Compound & Space group & Case & Theory & Remark & Result & experiment \\
\hline
zinc blende indium mononitride(110) surface & - & 10.6 Å film & PBE & - & electron affinity 4.75 eV & InN (P63mc): electron affinity 5.8 eV (approximate) \\
rock salt lead monoselenide & - & neutral lead interstitial (Pb$_{\mathrm{i}}$), 32-atom cell & PBEsol & doubtful & cell spin magnetic moment 0.438 μ_B; maximum local spin moment 0.021 μ_B & - \\
Sc$_3$InAl$_2$N$_6$ & C2 & neutral aluminum vacancy (VAl) (site 2 of 2), 36-atom cell & PBE0 & doubtful: the moment doesn't fit the electron count, so bands are partly filled on this k-mesh & computed widest gap in the density of states around E$_F$ 1.878 eV; computed energy gap between occupied and unoccupied states 0.000 eV; cell spin magnetic moment 2 μ_B; maximum local spin moment 0.306 μ_B & - \\
PtNi3Ge2Si2 & Pm & - & PBE & - & lattice constant a 5.423 Å; b-axis length 3.471 Å; length of lattice vector c 5.860 Å & - \\
Tl3SbS4 & I-43m & - & PET-MAD-S 1.6 (machine-learned potential) & - & stiffness matrix element C11 42.43 GPa; stiffness matrix element C12 12.38 GPa; stiffness matrix element C44 -1.41 GPa & - \\
GST225(010) surface & Cm & 6.1 Å film & HSE06 & - & electron affinity 3.83 eV & - \\
BiSb3Se2Te4 & Cm & - & PBE & doubtful & hole conductivity effective mass (directional harmonic mean) 0.348 m_0 & - \\
Ga4AlP4As & Imm2 & (100) surface, 3.9 Å film & PBE+D3(BJ) & - & electron affinity 3.83 eV & - \\